Computed values

An In atom (bonded to 5 O; to 6 O without the defect; 2.09 Å from the defect) at an O vacancy holding one H (charge +1; as H on metal; the missing O was bonded to 2 In and 1 Ga; nearest metals Ga at 1.9 Å, In at 2.1 Å, In at 2.5 Å, Ga at 3.5 Å and In at 3.5 Å) in a-InGaZnO₄ (cooling rate 270 K/ps) was studied in DFT-r2SCAN (remark: not checked against measurements; a learned potential made the glass; without the cell's charged background, about 0.2 eV higher per unit of positive charge; with the core hole its sign may differ), where its initial-state In 1s core-level shift (CLS) from the mean In binding energy in the defect-free film equals 0.54 eV and its initial-state In 1s core-level binding energy shift relative to the same atom in the defect-free structure equals 0.52 eV.
An In atom (bonded to 5 O; 3.79 Å from the defect) at interstitial H (charge +1; as a hydroxyl; nearest metals Ga at 2.4 Å, In at 2.5 Å, Ga at 2.5 Å, In at 2.6 Å and In at 3.3 Å) in amorphous In-Ga-O with In:Ga = 3:1 was studied in DFT-r2SCAN (remark: not checked against measurements; a learned potential made the glass; without the cell's charged background, about 0.2 eV higher per unit of positive charge; with the core hole its sign may differ), where its initial-state In 1s core-level shift (CLS) from the mean In binding energy in the defect-free film equals -0.27 eV and its initial-state In 1s core-level binding energy shift relative to the same atom in the defect-free structure equals -0.01 eV.